Computed values

Compound & Symmetry & Theory & Result \\
\hline
SrRuF6 & P-1 & DFT (r2SCAN) & E(VB) − E(VB−1) in the spin channel of the valence-band maximum 0.71 eV \\
tetragonal InVI$_{2}$F & P4/mmm & r²SCAN+U+rVV10 & E(VB) − E(VB−1) in the spin channel of the valence-band maximum 0.18 eV \\
triclinic Na$_{2}$HgZnF$_{8}$ & P$\bar{1}$ & DFT (r2SCAN) & E(VB) − E(VB−1) in the spin channel of the valence-band maximum 0.63 eV \\
rhombohedral CsIn$_{2}$NpCl$_{6}$ & R3 & r²SCAN+rVV10 & E(VB) − E(VB−1) in the spin channel of the valence-band maximum 0.12 eV; absolute energy difference between the majority- and minority-spin VBMs 1.22 eV \\